| Crystal | Space group | Case | Method | Remark | Result |
|---|---|---|---|---|---|
| BF$_3$ on free-standing graphene | - | coverage 0.77 per nm², intact | rev-vdW-DF2//r2SCAN+rVV10 | not checked against measurements | energy of adsorption, negative when adsorption is favorable -0.21 eV |
| gaseous CO2⁻ | - | doublet, anion of: carbon dioxide | ωB97X-D3(BJ) | the ion is at best metastable | Hirshfeld charge on C -0.14 e; per-atom O Hirshfeld charge -0.43 e; Hirshfeld spin on C 0.60; per-atom O Hirshfeld spin population 0.20 |
| the gas-phase dissociative ionization e⁻ + GaMe(OEt) → GaMe + OEt⁺ (rearranged) + 2 e⁻ | - | - | r2SCAN-D4//ωB97X-D3(BJ) | not checked against measurements | 0 K thermochemical limit for the reaction 8.77 eV |
| MoSi2 | I4/mmm | C11b structure, in tension along [001], other stresses relaxed | RPBE | not checked against measurements; in r2SCAN an instability sets in before the peak | nominal tensile strain at the stress maximum 17.5 % |
| gas-phase reaction AlCl2(NMe2) → AlCl2 + NMe2 | - | - | a collision-limit estimate on r2SCAN-D4//PBE0-D3(BJ) | not checked against measurements | upper-bound log10 k(p→∞) at 200 °C, with k in s⁻¹ -19.9; upper-bound log10 k(p→∞) at 300 °C, with k in s⁻¹ -13.0; upper-bound log10 k(p→∞) at 400 °C, with k in s⁻¹ -8.2 |
| acetylacetone (enol) adsorbed on bare α-MoO3(010) | - | coverage 0.77 per nm², intact | r2SCAN+rVV10 | - | net Bader charge of the adsorbate 0.03 e; ΔE$_{vac}$ on adsorption -0.85 eV |
| V2IrB2 | Pnnm | r2SCAN structure, axes c < a < b | r2SCAN + spin-orbit coupling + Boltzmann transport with a constant mean free path | the same calculation in r2SCAN missed its lab check; a component's sign depends on the scattering that is assumed; so anisotropic that a polycrystal's value can lie far from the mean | ordinary R$_H$ at 295 K (H ∥ a, low-field limit, negative if electron-like) -1.76 ×10⁻¹⁰ m³/C; ordinary low-field Hall coefficient R$_H$ for B ∥ b at 295 K (negative for electrons) 0.195 ×10⁻¹⁰ m³/C; ordinary Hall resistivity per unit field ρ$_H$/B at 295 K for weak B along c (negative for electron-like conduction) 0.803 ×10⁻¹⁰ m³/C; direction-averaged initial slope dρ_H/dB of the ordinary Hall resistivity at 295 K (negative if electron-like) -0.255 ×10⁻¹⁰ m³/C |
| wurtzite AlN co-doped with Zn (6.25% of cation sites) and Mo (2.08% of cation sites) | - | stress-free, one quasi-random Al44Zn3MoN48 cell | DFT-r2SCAN | the same calculation in r2SCAN+rVV10 missed its lab check | electromechanical coupling coefficient k_t² 6.4 % |
| Si(100)-(2×1) slab fully F-capped at the dimers, one F per dimer atom | - | etch step (*Si)2(*SiF)Si• + IF5(g) → (*Si)2(*SiF)SiF + IF4(g) (the dangling bond taking F from IF5), 1.18 nm² cell | transition-state theory on HSE06-D3(BJ)//r2SCAN+rVV10 | this method missed its lab check on barriers; semilocal DFT tends to lower or remove radicals' barriers | log10 of the rate in s⁻¹ at which a free site reacts over the barrier with the gas at 1 Torr, 25 °C 3.3; log10 of the rate in s⁻¹ at which a free site reacts over the barrier with the gas at 1 Torr, 250 °C 2.6; log10 of the rate in s⁻¹ at which a free site reacts over the barrier with the gas at 1 Torr, 600 °C 2.5; log10 of the rate coefficient in s⁻¹ for crossing the activation barrier from the adsorbed state, 25 °C 6.9; log10 of the rate coefficient in s⁻¹ for crossing the activation barrier from the adsorbed state, 250 °C 9.6; log10 of the rate coefficient in s⁻¹ for crossing the activation barrier from the adsorbed state, 600 °C 11.0 |
| second transition state in the aqueous cleavage of the Si-Si bond of Si(OSiH3)2(SiH3)-SiH3 (a cluster model of silicon under its native oxide) by water | - | 3 further explicit waters, in pure water, direct path with no adduct; at this point: 3 H transfers | B3LYP-D4/C-PCM | - | Si–Si distance to the leaving group 4.039 Å; magnitude of the unstable-mode frequency 855 cm⁻¹ |
| N_O defect in melt-quenched amorphous InGaZnO$_4$ (quench rate: 3 K/ps) | - | at an O site originally bonded to Zn at 1.97 Å, In at 2.10 Å, In at 2.27 Å, In at 2.45 Å, Fermi level at the conduction band minimum, against ½N2 and ½O2 | DD-PBE0 | a learned potential made the glass; not checked against measurements, and a related check on crystals missed; a single hole may be bound too weakly; one site in one model | formation energy at charge 0 4.62 eV |
| S substituting for Co at the coincidence interface of Si-terminated CoSi2(111) with Ta-terminated WC-type TaN(0001) | - | most stable site, one solute atom per 0.86 nm², matched at 7:12 surface cells, rotated by 10.9°, TaN strained by -2.2% and -2.2% | DFT-r2SCAN | an idealized interface, with no sites tried inside the TaN | shortest S–Si interatomic distance involving the solute 2.39 Å; shortest S–Ta interatomic distance involving the solute 2.41 Å; Bader charge of solute S -1.20 e; Voronoi atomic volume of segregated S 15.4 Å^3 |
| Ru(0001) surface with a monolayer of hydrogen adsorbed at fcc hollow sites | - | surface Ru atom (bonded to 2 H and 9 Ru, and to C of the adsorbate; 0.2 Å above the adsorbate-free surface's top heavy atom) beside reacted hexafluorobutadiene (turned into C4HF6 (with H from the slab, on Ru)), coverage 0.99 per nm² | PBEsol ΔSCF on r2SCAN+rVV10 geometries | its lab check passed, but had no case like this; other products may be lower | Ru 3d5/2 BE (vs. E$_F$, one-point calibration to experiment) 279.85 eV; ΔE$_B$(Ru 3d5/2) relative to the substrate line -0.14 eV |
| beta-Ga$_2$O$_3$ | C2/m, monoclinic | complex of a vacancy on the Ga sublattice and a Ge atom occupying a Ga lattice site, in the lowest form on its migration path | DFT-r2SCAN | not checked against measurements | lowest principal value of the defect elastic dipole, q = -2, Fermi energy at the valence-band maximum (expansion positive) -13.2 eV; elastic dipole P$_{mid}$ (intermediate eigenvalue, positive for outward expansion of the crystal), charge -2, E$_F$ = VBM 3.4 eV; maximum principal elastic dipole, charge -2, E$_F$ − E$_{VBM}$ = 0 (positive for expansion) 7.2 eV |
| gas-phase bond fission of RuCl(NH₂) yielding Ru(NH₂) + Cl | - | - | r2SCAN-D4//ωB97X-D3(BJ) | not checked against measurements | energy required to break the bond at T = 0 K 4.26 eV |
| gas-phase reaction InH2(NHtBu) → InH + tBuNH2 | - | - | transition-state theory on CCSD(T)//PBE0-D3(BJ) | not checked against measurements | log10 k∞ (s⁻¹) at 200 °C -7.7; log10 k∞ (s⁻¹) at 300 °C -4.0; log10 k∞ (s⁻¹) at 400 °C -1.4 |
| gaseous GeH(CF3) | - | name: hydrido(trifluoromethyl)germanium | ωB97X-D3(BJ) | - | Hirshfeld charge on Ge 0.31 e; Hirshfeld charge on H -0.08 e; Hirshfeld partial charge of the trifluoromethyl (CF₃) ligand -0.22 e |
| amorphous In-Ga-Zn-O (In:Ga:Zn = 10:1:1) | - | In atom (bonded to 5 O at 2.04 to 2.33 Å), defect-free, quenched sample 4 | r2SCAN with semicore states | such values missed their lab check, which had only other elements; a learned potential made the glass | C_Q(¹¹⁵In) 178 MHz |
| an isolated pair of neutral Cu and Y atoms | - | lowest electronic state found, relative to the separate atoms | scalar-relativistic LDA | not checked against measurements | interaction energy at a separation of 2 Å -1.340 eV; interaction energy at a separation of 2.2 Å -2.384 eV |
| gas-phase elimination of atomic hydrogen from AlH$_3$(NH$_3$)⁺ yielding AlH$_2$(NH$_3$)⁺ | - | - | ωB97M-V//ωB97X-D3(BJ) | not checked against measurements | energy change on dissociation at 0 K 0.30 eV |
| gas-phase reaction VI$_3$⁻ → VI$_2$ + I⁻ | - | - | ωB97M-V//ωB97X-D3(BJ) | not checked against measurements; unsure, as CCSD(T) disagrees | energy change on dissociation at 0 K 2.55 eV |
| gaseous Si(NCO)⁻ | - | triplet, anion of: (isocyanato)silicon | ωB97X-D3(BJ) | - | interatomic distance d(Si-N) 1.819 Å |
| dissociation step *SiH$_3$OH → *SiH$_3$ + *OH on the (321) facet of Mo | - | - | r2SCAN+rVV10//rev-vdW-DF2 | the same calculation in rev-vdW-DF2 missed its lab check; it probably has a faster way to split | energy barrier for the surface reaction from the adsorbed initial state 0.33 eV; transition-state energy referenced to the vapour-phase reactant -2.41 eV |
| amorphous In-Ga-Zn-O (In:Ga:Zn = 3:1:2) | - | O atom (bonded to 3 In and 1 Zn; 2.90 Å from the defect) at interstitial H (charge -1; as a hydroxyl; nearest metals Zn at 2.3 Å, Ga at 2.4 Å, Zn at 2.7 Å, In at 2.8 Å and Ga at 2.8 Å) | HSE06 on r2SCAN geometries | such values missed their lab check; a learned potential made the glass; it may ionize in a larger cell; metals trap two of the electrons, and in HSE06 such forms are almost never as stable as charge +1; includes a lasting rearrangement of the glass | C_Q(¹⁷O) 1.75 MHz |